Computed values

r2SCAN on HSE06 geometries run on baddeleyite (ZrO₂), calcium-on-zirconium substitution next to a chlorine-on-oxygen substitution, charge -2, spin 1/2, on the O site with 3 Zr at a mean 2.09 Å, about C1 symmetry, nucleus: Zr with 6 O at 2.05 to 2.29 Å and 1 Cl at 2.47 Å, with the most spin (remark: hardly checked against measurements for such a metal; much of the isotropic part may be the PAW potential's error; the isotropic part is numerically unsure by about 3 MHz; the orbital term is left out, and may be large; the isotropic part lacks core polarization; in a test radical the isotropic part was over 25% off the all-electron value) finished: ⁹¹Zr isotropic hyperfine coupling constant = 45.2 MHz
a collision-limit estimate on ωB97M(2)//PBE0-D3(BJ) run on gas-phase reaction WOF4(PH3) → WOF4 + PH3 (remark: not checked against measurements) finished: log₁₀ of the upper-bound high-pressure-limit rate coefficient in s⁻¹ at 200 °C = 11.6, log₁₀ of the upper-bound high-pressure-limit rate coefficient in s⁻¹ at 300 °C = 12.5, log₁₀ of the upper-bound high-pressure-limit rate coefficient in s⁻¹ at 400 °C = 13.1
r2SCAN with semicore states run on amorphous Ga-Zn-O with Ga:Zn = 1:1, Ga atom (bonded to 4 O at 1.82 to 1.89 Å) (the lower in coupling of 2 such), melt-quench model no. 6, without defects (remark: such values missed their lab check; a learned potential made the glass) finished: ⁷¹Ga quadrupolar coupling constant C_Q = 16.5 MHz
DFT-PBEsol run on polar orthorhombic (Pca21) Hf0.5Zr0.5O2 with Tm on 12.5% of the cation sites and compensating vacancies on 3.12% of the O sites, stress-free, one quasi-random Hf14Zr14Tm4O62 cell, single domain, axis 1 the long one and 3 along the polarization as counted from fluorite (remark: not checked against measurements; functionals disagree widely) finished: 33 component of the piezoelectric strain tensor d = -1.2 pm/V, film piezoelectric modulus d33,f under substrate clamping, along c = -1.41 pm/V
r2SCAN+rVV10 run on clean Mo(110), band of the bend of CH bonded to two C and two Mo (mixed with the C-C stretch of CH bonded to two C and Mo; the highest in wavenumber of 7 such; one mode per cell) at the reacting site after the step RuCp2 → Ru(C5H5)* + C5H5*, computational cell 1.1 nm² in area (remark: the product may have lower forms) finished: band composition (share of the assigned motion) = 69 %
RPBE on r2SCAN geometries run on Cl/Cu(110) at a coverage of 11.2 atoms/nm², recoil ejection of Cu from the surface, kick along the outward normal to Cu, 3 Cu-Cu and 3 Cu-Cl bonds to the surface, 0.84 Å below the highest atom, 0.72 nm² cell at 0 K (remark: the same calculation in r2SCAN missed its lab check on differences between elements' cohesive energies) finished: vertical dissociation energy for removing a neutral copper atom at fixed geometry = 3.89 eV
LAK on r2SCAN geometries run on amorphous Ga-Zn-O with Ga:Zn = 5:1, O atom (neighbours Ga at 1.81 Å (which has 4 O), Ga at 1.90 Å (4 O), Zn at 1.93 Å (3 O); 2.77 Å from the defect) at an O vacancy holding one H (charge +1; as H on metal; the missing O was bonded to 2 Ga and 1 Zn; nearest metals Ga at 1.6 Å, Zn at 2.3 Å, Ga at 2.8 Å, Ga at 2.8 Å and Ga at 3.2 Å) (remark: such values missed their lab check; a learned potential made the glass) finished: electric quadrupole coupling constant C_Q of the O-17 nucleus = 4.93 MHz, asymmetry ηQ of the quadrupole coupling tensor = 0.88
r2SCAN with half a core hole run on amorphous phase of In-Ga-Zn-O with 1:4:1 cation stoichiometry, O atom (neighbours Ga at 1.93 Å (which has 4 O), Zn at 1.97 Å (4 O), In at 2.24 Å (5 O), In at 2.25 Å (4 O); 2.79 Å from the defect) at an O vacancy (charge 0; the missing O was bonded to 1 In and 2 Ga; nearest metals In at 1.1 Å, Ga at 1.5 Å, Ga at 3.2 Å, Ga at 3.3 Å and Ga at 3.4 Å), spectral broadening 1 eV, measured ZnO peak used as the energy calibration standard (remark: not checked against measurements; a learned potential made the glass; includes a lasting rearrangement of the glass) finished: oxygen K-edge photoabsorption cross section at peak 1 of 3 = 1.03 Mb, σ_abs at O K-edge peak 2 of 3 = 1.33 Mb, O K-edge absorption cross section at the 3rd of 3 peaks = 0.67 Mb
LAK with a full core hole on r2SCAN geometries run on amorphous In-Ga-O with In:Ga = 1:5, O atom (neighbours Ga at 1.85 Å (which has 4 O), Ga at 1.87 Å (4 O), In at 2.19 Å (6 O)), pristine structure from quench run 5, 1 eV line broadening, absolute energy scale set by the measured peak of ZnO (remark: not checked against measurements; a learned potential made the glass) finished: oxygen K-edge photoabsorption cross section at peak 1 of 3 = 1.20 Mb, σ_abs at O K-edge peak 2 of 3 = 0.95 Mb, O K-edge absorption cross section at the 3rd of 3 peaks = 0.31 Mb
r2SCAN+rVV10 run on interstitial hydrogen near the interface between amorphous HfO₂ and monolayer WS₂, 0.4 Å into monolayer WS₂ from interface 1, bonded to 1 O in charge state +1 and to 1 Hf in charge state -1 (remark: one site in one model; a metastable level in HSE06; its depth differs with its charge; the same calculation in HSE06 missed its lab check) finished: defect level (0/-1) above the valence band edge of monolayer WS₂ = 0.19 eV
DFT (r2SCAN) run on amorphous In-Ga-O with In:Ga = 1:2, O atom (bonded to 1 In and 3 Ga; 3.41 Å from the defect) at interstitial H (charge +1; as a hydroxyl; nearest metals Ga at 2.4 Å, Ga at 2.4 Å, Ga at 3.0 Å, Ga at 3.1 Å and In at 3.4 Å) (remark: not checked against measurements; a learned potential made the glass; without the cell's charged background, about 0.2 eV higher per unit of positive charge; with the core hole its sign may differ) finished: initial-state O 1s binding energy relative to the average for oxygen in the defect-free film = 0.92 eV, O 1s BE shift (initial state only, same atom, defective minus pristine) = 0.19 eV
B2GP-PLYP-D3(BJ)//ωB97X-D3(BJ) run on gas-phase ion-pair formation e⁻ + Ru(acac)2(cod) → Ru(acac)2⁻ + cod⁺ + e⁻, acac: acetylacetonato, cod: 1,5-cyclooctadiene (remark: not checked against measurements) finished: thermodynamic energy threshold E_thr at 0 K = 9.77 eV
r2SCAN ΔSCF run on TiN(111)/Hf₀.₅Zr₀.₅O₂/TiN(111) heterostructure with an orthorhombic Hf₀.₅Zr₀.₅O₂ layer, Ti atom (bonded to 3 N at 2.09 to 2.13 Å and 2 O at 2.11 to 2.27 Å; bonded to the added O; in the electrode's outer plane that the polarization points towards) at interstitial O (1.4 Å outside the electrode's outer plane that the polarization points towards) in a stack (remark: atoms' shifts narrowly missed their lab check; one small model of the interface; the stack's own moments are left out) finished: Ti 2p CLS vs. the same atom with the defect absent = 0.20 eV
hybrid DFT (HSE06) run on α-Al₂O₃, yttrium-on-aluminum substitution next to a vacant oxygen site, charge -1, spin 1/2, about C1 symmetry, nucleus: Al with 5 O at 1.88 to 2.07 Å, 2.87 Å from the atom with the most spin (remark: the isotropic part lacks core polarization) finished: ²⁷Al principal hyperfine constant Aii (smallest in magnitude) = 402 MHz, principal ²⁷Al hyperfine coupling of second-largest magnitude = 405 MHz, ²⁷Al principal hyperfine constant Aii (largest in magnitude) = 448 MHz
rev-vdW-DF2 run on α-cristobalite SiO2(101) with 4.9 single silanols per nm², band of the umbrella of CH3 bonded to N (4 modes per cell) at the reacting site after the step O-Mo(NMe2)3* → O-MoH(NMe2)2* + MeN=CH2 (earlier: Mo(NMe2)4 binds at O-H and loses NMe2 as HNMe2), 1.6 nm² cell (remark: not checked against measurements; the product may have lower forms) finished: surface-normal component of the infrared intensity per cell = 2.1 km/mol
DFT (r2SCAN) run on densified glassy SiO₂ with a single Ga interstitial, q = +2, ensemble mean over amorphous models, lowest-energy site in each (remark: the glass is a bond-switching model) finished: Ga Bader charge = 1.42 e, total magnetization = 1 μB
DFT (r2SCAN) run on an extra Mo atom in amorphous Sc2O3, charge +1, mean over cells' lowest sites (remark: this method missed its lab check; a learned potential made the glass; charge or spin leaves the guest in some cells) finished: NN distance around Mo = 2.04 Å
r2SCAN molecular dynamics run on Cl/W(110) at a coverage of 7.1 atoms/nm², recoil ejection of WCl from the surface, WCl with its shared ligands kicked outward normal to the surface, its W bonded to 10 surface W and 1 surface Cl atoms, its Cl atoms making 2 bonds to surface W, W 1.93 Å under the uppermost atom, 0.85 nm², 0 K, one run at 12.68 eV recoil finished: net potential-energy increase ΔEp after 176.33 fs = 9.89 eV, net potential-energy increase ΔEp after 241.58 fs = 10.34 eV, net potential-energy increase ΔEp after 330.89 fs = 10.39 eV
rev-vdW-DF2 run on Cu(acac) adsorbed on Al/Cu-terminated η2-CuAl(001) (axes b < c < a), acac: acetylacetonate (remark: this method missed its lab check) finished: reaction energy to form it from solid copper and gaseous CH₄, H₂O and H₂ = 3.41 eV
optB88-vdW//rev-vdW-DF2 run on splitting of surface-bound Ta(HCl)NCl₄ into surface-bound TaNCl₄ and HCl on the nitrogen-terminated (10-11) face of the epsilon phase of TaN (remark: the same calculation in rev-vdW-DF2 missed its lab check; no saddle, as the path falls straight to the products; a reactant or product has no intact minimum; further bonds break past the saddle) finished: activation energy along the proposed path, from the adsorbed reactant = 0.20 eV
LC-ωPBE-D3(BJ)/SMD//B3LYP-D4 run on reaction in which HF₂⁻, accompanied by NH₄⁺, splits the Si–N bond of the silicon nitride model fragment Si(NH₂)₂F-NHSiH₃ in an aqueous medium, associative alternative to the most favorable pathway found, 1 M etchant as a preformed complex, 3 added explicit waters (remark: this method missed its lab check; ωB97M-V's Si-N barriers are far below those from measured etch rates) finished: Gibbs free energy barrier at 25 °C (largest rise from the reactants or any preceding minimum) = 60.0 kJ/mol
HSE06//r2SCAN+rVV10 run on AlN(0001) with 0.75 ML F (relative to top-layer Al) and 4.0 HF nm⁻² adsorbed, periodic surface cell, 1.00 nm² in area (remark: a rebuilt layer, which a real surface needn't reach; the polar slab has an unscreened field) finished: vacuum-level shift ΔE_vac from the unmodified surface, with the slab-interior potential as reference = 0.57 eV
r2SCAN+rVV10 run on a shorted capacitor of wurtzite Ga0.67Sc0.33N (0001) between C-ended TaC(111) electrodes, 8 cation planes thick, ordered alloy with zigzag chains of the rarer cation, rock-salt TaC strained to fit the film, abrupt single-domain model, planes counted from the interface that the polarization points away from (remark: not checked against measurements) finished: out-of-plane polar shift between the cation and anion sublattices at cation layer 7 = 0.58 Å, out-of-plane polar shift between the cation and anion sublattices at cation layer 8 = 0.61 Å
hybrid DFT (HSE06) run on GaSb, platinum-on-gallium substitution (remark: an unsure finite-size correction) finished: emission linewidth at 300 K for electron capture by the 0 charge state = 0.22 eV
HISS run on an As dangling bond (backed by one As, one Ga and one In) with Se in place of the As near the interface of Al2O3 on As-terminated In0.5Ga0.5As(001), 1.3 Å into the In0.5Ga0.5As from interface 2, the lower As-terminated (001) face of In0.5Ga0.5As against Al2O3 (remark: one site in one model; not checked against measurements) finished: passivation reaction energy (negative if exothermic) exchanging atoms with trigonal Se and grey As (Fermi level at mid-gap of In0.5Ga0.5As) = -0.84 eV
RPBE//rev-vdW-DF2 run on SiHI2 adsorbed on Ni-terminated δ-Ni2Si(100) (axes b < a < c) precovered with 2.9 CH2CHCH2 per nm², 1.05 nm² cell (remark: the same calculation in rev-vdW-DF2 missed its lab check on clean surfaces; the layer rearranges into a higher form than its reference, and a lower one may exist; an adsorbed state may be short-lived) finished: adsorption energy difference from the bare surface (positive if weaker) = 1.76 eV
LAK on r2SCAN geometries run on amorphous In-Ga-Zn oxide (In:Ga:Zn = 2:3:1), Zn atom (bonded to 4 O; 3.46 Å from the defect) at interstitial H (charge +1; as a hydroxyl; nearest metals In at 2.5 Å, In at 2.6 Å, In at 2.8 Å, In at 2.9 Å and Ga at 3.1 Å) (remark: such values missed their lab check; a learned potential made the glass) finished: zinc-67 quadrupolar coupling C_Q = -33.1 MHz
ωB97X-D3(BJ) run on gaseous Mo(CO)4(py)⁺, doublet, cation of: tetracarbonyl(pyridine)molybdenum finished: maximum Hirshfeld spin on an individual carbonyl ligand = 0.11, Hirshfeld-partitioned spin population on coordinated pyridine = 0.04
LAK ΔSCF on r2SCAN geometries run on amorphous phase of In-Ga-Zn-O with 1:3:6 cation stoichiometry, Zn atom (neighbours O at 1.95, 1.98 and 2.12 Å; H at 1.57 Å; nearest metal Zn at 2.58 Å; 1.57 Å from the defect) at interstitial H (charge -1; as H on metal; nearest metals Zn at 1.6 Å, Zn at 1.8 Å, Zn at 2.6 Å, Ga at 2.9 Å and Ga at 3.4 Å) (remark: not checked against measurements; a learned potential made the glass; usually not the lowest form at this charge; includes a lasting rearrangement of the glass; without the cell's charged background, about 0.2 eV higher per unit of positive charge) finished: Zn 2p core-level binding energy shift relative to the Zn average in the defect-free film = 0.30 eV
optB88-vdW//rev-vdW-DF2 run on dissociation of adsorbed SiH₂OH into adsorbed SiHOH and H on Mo/Si-terminated tetragonal MoSi₂(110) (remark: not checked against measurements) finished: reaction energy with each species adsorbed separately = -0.10 eV
DFT (r2SCAN) run on Co substituting for Al at the Σ11 (113)[1-10] symmetric tilt grain boundary in L12 Al3Sc, substituting on the most compressed Al site, one solute atom per 1.11 nm² (remark: not checked against measurements) finished: bulk-to-segregation-site energy difference for the solute, substitutional in bulk Al₃Sc as reference (negative = exothermic segregation) = 0.18 eV
r2SCAN on HSE06 geometries run on HfZrO4 (space group Pc), F on O's site next to Ga on Hf's site, polar orthorhombic phase, Hf and Zr in alternate (001) planes, charge -1, spin 1/2, on the O site with 2 Hf and 1 Zr at a mean 2.11 Å, about C1 symmetry, nucleus: O with 1 Ga at 2.00 Å and 2 Zr at 2.01 to 2.12 Å, 2.0 Å from the atom with the most spin (remark: this charge is never the stable one) finished: quadrupolar coupling constant χ of oxygen-17 = -2.43 MHz, N↑ − N↓ in the atom's Voronoi cell = 0.043 electrons